Computed values

otherwise H-covered Si(001)-2×1, with its top layer of Ge, band of the wag of BH2 bonded to two Ge (one mode per cell) at the reacting site after the step B2H6(g) → BH3* + BH3(g) (at the two atoms of one dimer (bare Ge and bare Ge)), in-plane cell area of 2.4 nm² by r2SCAN+rVV10 (remark: the product may have lower forms) → harmonic frequency 739 cm⁻¹, harmonic wavenumber ν̃ of the deuterated analogue (D instead of H) 560 cm⁻¹
low quartz (SiO2), B(Si)–S(O), charge 0, C1 symmetry, local vibrational mode: the 2nd highest of 4 by r2SCAN meta-GGA (remark: its lab check passed, but had no case like this) → harmonic vibrational frequency 1303 cm⁻¹, harmonic LVM frequency for ¹⁰B instead of ¹¹B at the defect B site 1334 cm⁻¹, harmonic vibrational frequency with ¹⁸O substituted for ¹⁶O at an O site 1.38 Å from the defect B atom 1287 cm⁻¹